The Mg$_\text{Ga}$–O$_\text{As}$ center in ZB GaAs (in its lowest form at each charge) was studied in HSE06 (remark: a charge isn't stable at this strain), where its defect level E(-1/-2) − E$_v$, hydrostatic strain with ΔV/V₀ = +1.5% equals 1.261 eV, its charge transition level ε(-1/-2) relative to the VBM at +2% biaxial strain in the (001) plane, most favorable defect orientation equals 1.091 eV and its (-1/-2) charge transition level above the VBM at +1% strain under uniaxial stress along [110], most favorable defect orientation equals 1.203 eV.